Calculations on Te substituting for S (site 2 of 4) in a sheet of TaMo3S4Se4 (1 in 12) with r2SCAN+SOC (remark: doubtful: it includes the strain energy of another functional's geometry) yield a substitution energy of 1.2 eV.
With r²SCAN, we obtain for Cu_Si in pyrite-type SiN2 (on 1 of 8 sublattice sites) a substitution energy of 5.5 eV.
With HSE06+D3(BJ), we obtain for Sb_Se in 2H-tantalum(IV) selenide (on 1 of 16 sublattice sites) (remark: doubtful: the cells may differ in a second way, such as a distortion that only some of them made, so their differences needn't come from the stated change) a substitution energy of 2.1 eV.
Calculations on S_O (site 3 of 3) in SnLa3O3 in P-1 (on 1 of 12 sublattice sites) with HSE06 yield a substitution energy of 2.3 eV.
With PBEsol, we obtain for Cd substituting for Si in β-Y2Si2O7 in C2/m (1 in 6) a substitution energy of 10.8 eV.
Calculations on Ni_Rh in RhNbAs2 in Pnma (on 1 of 8 sublattice sites) with HSE06 yield a substitution energy of 0.6 eV.
Calculations on Sn substituting for Si in CdZn3Si2O8 in Imm2 (1 in 4) with LDA (remark: doubtful: it includes the strain energy of another functional's geometry) yield a substitution energy of 3.1 eV.
Calculations on Mg_Zn in NiZnLaGe2 in I-4m2 (on 1 of 5 sublattice sites) with r²SCAN yield a substitution energy of 0.1 eV.